amorphous In-Zn-O with In:Zn = 2:1, O atom (neighbours In at 2.07 Å (which has 5 O), In at 2.12 Å (5 O), In at 2.16 Å (5 O)), defect-free, quenched sample 7, 1 eV broadening, energy scale calibrated to ZnO's measured peak | r2SCAN with half a core hole (remark: such values missed their lab check; a learned potential made the glass) | O K-edge XANES peak energy (peak 5 of 5) 545.5 eV
amorphous Ga-Zn oxide (Ga:Zn = 1:1), O atom (neighbours Ga at 1.81 Å (which has 4 O), Zn at 1.92 Å (4 O), Ga at 1.95 Å (5 O)), defect-free, quenched sample 4, 1 eV broadening, energy scale calibrated to ZnO's measured peak | LAK with a full core hole on r2SCAN geometries (remark: such values missed their lab check; a learned potential made the glass) | O K-edge XANES peak energy (peak 5 of 5) 546.8 eV
amorphous In-Ga-Zn oxide (In:Ga:Zn = 1:4:1), O atom (neighbours Ga at 1.80 Å (which has 4 O), Zn at 1.91 Å (4 O), In at 2.39 Å (5 O)), defect-free, quenched sample 8, 1 eV broadening, energy scale calibrated to ZnO's measured peak | LAK with a full core hole on r2SCAN geometries (remark: such values missed their lab check; a learned potential made the glass) | O K-edge XANES peak energy (peak 5 of 5) 545.4 eV
a-InGaZnO (In:Ga:Zn = 3:2:1), O atom (neighbours In at 2.13 Å (which has 5 O), In at 2.29 Å (5 O), In at 2.32 Å (6 O), In at 2.33 Å (5 O); 2.4 Å from the defect) at an O vacancy (charge 0; the missing O was bonded to 3 In; nearest metals In at 1.9 Å, In at 1.9 Å, In at 2.5 Å, In at 3.0 Å and Ga at 3.4 Å), 1 eV broadening, energy scale calibrated to ZnO's measured peak | r2SCAN with a full core hole (remark: such values missed their lab check; a learned potential made the glass) | O K-edge XANES peak energy (peak 5 of 5) 544.5 eV
a-InGaZnO (In:Ga:Zn = 2:2:1), O atom (neighbours Zn at 1.94 Å (which has 4 O), Zn at 1.97 Å (5 O), In at 2.04 Å (6 O)), defect-free, quenched sample 8, 1 eV broadening, energy scale calibrated to ZnO's measured peak | LAK with a full core hole on r2SCAN geometries (remark: such values missed their lab check; a learned potential made the glass) | O K-edge XANES peak energy (peak 5 of 5) 543.3 eV
a-InGaZnO (In:Ga:Zn = 10:1:1), O atom (neighbours In at 2.01 Å (which has 6 O), In at 2.10 Å (6 O), In at 2.11 Å (6 O)), defect-free, quenched sample 7, 1 eV broadening, energy scale calibrated to ZnO's measured peak | r2SCAN with half a core hole (remark: such values missed their lab check; a learned potential made the glass) | O K-edge XANES peak energy (peak 5 of 5) 545.8 eV
amorphous In-Ga-O with In:Ga = 3:1, O atom (neighbours In at 2.06 Å (which has 5 O), In at 2.14 Å (5 O), In at 2.14 Å (5 O)), defect-free, quenched sample 8, 1 eV broadening, energy scale calibrated to ZnO's measured peak | LAK with a full core hole on r2SCAN geometries (remark: such values missed their lab check; a learned potential made the glass) | O K-edge XANES peak energy (peak 5 of 5) 546.5 eV